Simulation summary

When an N atom (bonded to 3 Si at 1.72 to 1.75 Å; 0.0 Å from the defect's centre; 0.2 Å into the Si0.75Ge0.25 from the interface) at an N dangling bond (backed by two Si) (charge 0; spin moment 1 μB; 0.2 Å into the Si0.75Ge0.25 from the interface) in a stack of nitrided SiO2 on Si0.75Ge0.25(110) pseudomorphically strained to Si is calculated with HSE06 (remark: one small model of the interface; the defect has rebonded away from its first site), the intrinsic-atomic-orbital (IAO) charge of N (ground state) is -1.07 e. When N2 adsorbed on Ir(100) is calculated with detailed balance with unit sticking on optB88-vdW//rev-vdW-DF2 (remark: the same calculation in rev-vdW-DF2 missed its lab check on binding energies), the log10 of the desorption rate constant in s⁻¹ (200 °C) is 8.6, the log10 of the desorption rate constant in s⁻¹ (300 °C) is 9.7 and the log10 of the desorption rate constant in s⁻¹ (400 °C) is 10.5. We ran PBEsol on zinc blende ZnO with Se on 2.08% of the anion sites (unstrained Zn48O47Se supercell) (remark: not checked against measurements) and found that its lattice constant a is 4.568 Å. We ran ωB97M-V with measured sublimation enthalpies and rev-vdW-DF2's formation energy of the solid on the reaction Al(CH3CH(CH2)CH3)3(g) + Ru(tmm)(CO)3(g) → RuAl(s) + 3 CH3C(CH2)CH3(g) + 4/3 CH3CCH(g) + 3 CO(g) + 11/6 H2(g) (tmm: trimethylenemethane) (remark: this method missed its lab check) and found that its reaction enthalpy at 298 K is 3.54 eV. When a Ga atom (neighbours O at 1.90, 1.91, 1.94, 1.94 and 1.94 Å; nearest metal Ga at 2.88 Å; 2.41 Å from the defect) at interstitial H (charge +1; as a hydroxyl; nearest metals Zn at 2.3 Å, Ga at 2.4 Å, Ga at 2.9 Å, Zn at 3.0 Å and Ga at 3.1 Å) in a-GaZnO (Ga:Zn = 2:1) is calculated with r²SCAN ΔSCF (remark: not checked against measurements; a learned potential made the glass; includes a lasting rearrangement of the glass; without the cell's charged background, about 0.2 eV higher per unit of positive charge), the core-level Ga 2p binding-energy shift (relative to its element's mean in the defect-free film) is 0.09 eV. We ran r²SCAN+rVV10 on the ligand transfer F* + AlCl(CH3)2 → CH3* + AlFCl(CH3), which hands CH3 to a top Ba atom (originally bonded to 7 F) on BaF2(111) (1.48 nm² cell) and found that its length of the new C-Ba bond in the product is 3.01 Å. We ran r2SCAN on O substituting for P at the P core of a 90° Shockley partial in InP (space group F-43m) (Burgers vector 1/6⟨112⟩, line along ⟨110⟩, glide plane (111), core structure: glide set, with the double-period reconstruction, one defect per 16.7 Å of line) and found that its distance from O to its nearest atom (at the core, charge -1) is 2.11 Å, its Löwdin charge of O (at the core, charge -1) is -0.77 e, its distance of its best site from the core's centre (charge -1) is 0.3 Å and its excess Voronoi volume of its best site in the clean core (charge -1) is -5.8 %. When a vacancy on the P site near the interface of HfO2 and In-terminated InP (001) (2.0 Å into the InP from interface 2, the lower cation-terminated (001) face of InP against HfO2, at a site bonded to 4 In) is calculated with HISS (remark: one site in one model; the same calculation in HSE06 missed its lab check), the transition level above valence band of InP (+3/+1) is 0.68 eV. When the B_Mg–V_Mg complex in MgO (charge 0, spin 1/2, about Cs symmetry, nucleus: O with 5 Mg at 2.13 to 2.23 Å, with the most spin) is calculated with PBEsol on HSE06 geometries (remark: HSE06, which gave the structure, may spread the hole too far), the isotropic ¹⁷O hyperfine coupling a is -19.4 MHz, the axial ¹⁷O hyperfine coupling b (A∥ = a + 2b) is -63.1 MHz, the quadrupole coupling eQVzz/h of ¹⁷O is -7.33 MHz and the net spin on the atom (in its Voronoi cell) is 0.435 electrons. When the gas-phase ligand exchange TaH3I2 + SiH4 → TaH4I + SiH3I is calculated with PW6B95-D3(BJ)//ωB97X-D3(BJ) (remark: not checked against measurements; the saddle lies below the separated products), the activation enthalpy at 298 K (from separated reactants, singlet path) is 36.7 kJ/mol. When the Al_Hf–Y_Hf complex in HfZrO4 (space group Pc) (polar orthorhombic phase, Hf and Zr in alternate (001) planes, charge -1, spin 1/2, about C1 symmetry, nucleus: Zr with 7 O at 2.06 to 2.33 Å, 3.62 Å from the atom with the most spin) is calculated with HSE06 (remark: this charge is never the stable one; the isotropic part is numerically unsure by about 3 MHz; the isotropic part lacks core polarization), the isotropic ⁹¹Zr hyperfine coupling a is 2.30 MHz. When Ru substituting for Al at the coincidence interface of Al3Sc(111) with Ti(0001) (one solute atom per 0.87 nm², matched at 1:4 surface cells, rotated by 0°, Ti strained by -1.6% and -1.6%) is calculated with r2SCAN (remark: this method missed its lab check; an idealized interface, with no sites tried inside the Ti; the conductor would break within itself first), the Rice-Wang change in the work of separation per solute atom (negative if embrittling) (solute on the Al3Sc fracture surface) is 0.20 eV and the change in the work of separation per area (solute on the Al3Sc fracture surface) is 0.04 J/m².